Task: estimate the HSE result for CaBe(CO3)2 [C2221].
Answer: calculated band gap 7.17 eV

Q: What does r²SCAN give for Na₂IrP [P4/nmm]?
A: The calculated band gap is 0.00 eV.

Task: estimate the HSE result for LaLuAl₂O₆ [R32].
Answer: calculated band gap 6.63 eV

Task: estimate the HSE result for Li2WO4 [R-3].
Answer: calculated band gap 6.89 eV
Experimentally, it has an optical gap of 4.1 eV (direct allowed Tauc fit, UV-Vis Kubelka-Munk Tauc plot).

Task: estimate the r2SCAN+U result for Li₆Ni₅Al₈O₂₀ [Cm].
Answer: calculated band gap 3.77 eV

Task: estimate the HSE result for AgF₃ [C2/c].
Answer: calculated band gap 1.34 eV

Q: What does HSE give for In₂PbP₂ [P6₃/mmc]?
A: The calculated band gap is 0.00 eV.

Q: What does HSE give for GeSi₂As [P3̄m1]?
A: The calculated band gap is 0.92 eV.